Computed values

Task: estimate the GGA-PBEsol result for HgZnS2 (Pmn21).
Answer: volume 22.0 Å³/atom

Task: estimate the BEEF-vdW result for titanium molybdenum sulfide (TiMoS4) (R3m).
Answer: volume 20.0 Å³/atom

Task: estimate the AM05 result for calcium wolframate (CaWO4) (P2/c) (biaxially strained by +1.6% in the (100) plane).
Answer: calculated band gap 3.30 eV

Task: estimate the WC result for the Mg-Sc-In compound MgSc2In (Pmmm).
Answer: volume 22.0 Å³/atom

Q: What does r2SCAN+SOC give for the Mg-Ag-Cu compound MgAgCu (P4/nmm)?
A: The formation energy is -0.07 eV/atom.

Q: What does GGA-PBEsol give for potassium thallium vanadium selenide (K2TlVSe4) (I-42m) (P = 0.5 GPa) (remark: doubtful)?
A: The mean electronic relative permittivity is 7.076 and the long-wavelength refractive index (mean over directions) is 2.660.

Task: estimate the HSE result for the Y-Zn-In compound Y3Zn2In (P4/mmm).
Answer: bulk modulus 61 GPa

Task: estimate the r²SCAN result for Ga3Al2N5 (I-4m2).
Answer: lowest optical phonon at the zone centre (negative if imaginary) 141.1 cm⁻¹

Task: estimate the mBEEF result for La2STeH2 (P-3m1).
Answer: volume 20.5 Å³/atom

Q: What does GGA-PBEsol give for the Ba-Rh-Cu compound BaRhCu2 (R3m)?
A: The formation energy is -0.06 eV/atom.

Task: estimate the r²SCAN result for potassium lithium aluminum hydride (K2LiAlH6) (Fm-3m) (P = 1.5 GPa) (remark: without LO-TO splitting).
Answer: highest zone-center phonon 1554 cm-1

Task: estimate the GW (G₀W₀@HSE06) result for CdSnZn2Te4 (I-4) (+1.5% uniaxial strain along [001]).
Answer: calculated band gap 1.24 eV